First-principles data

cubic copper (Fm-3m), Mo_Cu + B_i defect complex, separated by 4.11 Å, 1 host atom adjacent to both, 6 Cu around B, 108-site supercell / r2SCAN / change in the relaxation volume on pairing 0.1 Å³ / largest displacement of a host atom 0.22 Å / Bader charge of Mo 0.54 e / shortest Mo-Cu distance 2.54 Å / displacement of Mo off the lattice site 0.03 Å / Bader charge of B -0.25 e